DFT results

According to r²SCAN+rVV10, the etch step *LaBr2 + HBr(g) → *LaBr2-Br + H (on 1 O), where Br is shared with La (HBr splitting its H-Br bond; once the site has reacted with 2 HBr) on bare hexagonal La2O3(0001) (1.20 nm² cell) (remark: the saddle may be that of another motion) has a La-Br distance at the transition state (a bond that the reaction forms) of 5.58 Å and a bromine–hydrogen separation in the transition state for the bond that breaks of 1.42 angstrom.